Compound, Space group, System, Functional, Result
alpha-Al₂O₃, R-3c, "oxygen vacancy defect next to zinc incorporated on the aluminum sublattice, charge 0, spin 1/2, about C1 symmetry, nucleus: Al with 5 O at 1.83 to 1.95 Å, 3.09 Å from the atom with the most spin", PBEsol on HSE06 geometries, quadrupole coupling constant CQ(²⁷Al) 6.87 MHz; local spin population from Voronoi analysis 0.183 electrons
AlN, -, "osmium incorporated on the aluminum sublattice, charge +2, spin 1/2, about Cs symmetry, nucleus: Al with 4 N at 1.85 to 1.98 Å, 2.99 Å from the atom with the most spin, mean of 2 alike", HSE, quadrupole coupling constant CQ(²⁷Al) 11.7 MHz; quadrupole asymmetry parameter 0.45; local spin population from Voronoi analysis 0.010 electrons; s-orbital spin population in the atom's PAW sphere 0.002 electrons; integrated p spin density inside the atomic PAW sphere 0.004 electrons; integrated d spin density inside the atomic PAW sphere 0.002 electrons